DFT-r2SCAN predicts that ZnO in the P63mc structure containing 5.9×10²⁰ molybdenum impurities per cubic centimeter on 1.39% of the zinc lattice positions (neutral dopants in a periodic supercell, lattice constants fixed at the undoped r2SCAN values, 3m site symmetry) (remark: not checked against measurements) has an average linear lattice strain if the cell were allowed to relax of 0.205 %, a lattice strain parallel to c on releasing the cell constraint of -0.140 %, a lattice strain ε_⊥c for an unconstrained cell of 0.377 %, a linear lattice strain per unit dopant concentration of 3.48 Å^3 and a theoretical band gap change due to dopant-induced lattice strain alone of -0.003 eV.
DFT-r2SCAN gives InP (F-43m) at a substitutional B doping level of 6.1×10²⁰ cm⁻³ (In-site dopant fraction x = 3.12%) (neutral dopants in a periodic supercell, undoped r2SCAN+rVV10 lattice parameters) (remark: not checked against measurements) an average linear lattice strain if the cell were allowed to relax of -0.715 %, a linear lattice strain per unit dopant concentration of -11.66 Å^3 and a theoretical band gap change due to dopant-induced lattice strain alone of 0.125 eV.
DFT-r2SCAN gives AlSb (F-43m) at a substitutional Be doping level of 5.4×10²⁰ cm⁻³ (Al-site dopant fraction x = 3.12%) (neutral dopants in a periodic supercell, undoped r2SCAN+rVV10 lattice parameters) (remark: not checked against measurements) an average linear lattice strain if the cell were allowed to relax of -0.267 %, a linear lattice strain per unit dopant concentration of -4.99 Å^3 and a theoretical band gap change due to dopant-induced lattice strain alone of -0.011 eV.
DFT-r2SCAN gives BP (F-43m) with 6.25% of the P atoms replaced by Te (2.7×10²¹ cm⁻³) (neutral dopants on a regular lattice, r2SCAN cell of the dopant-free crystal) (remark: not checked against measurements) an average linear lattice strain if the cell were allowed to relax of 0.974 %, a linear lattice strain per unit dopant concentration of 3.64 Å^3 and a theoretical band gap change due to dopant-induced lattice strain alone of 0.040 eV.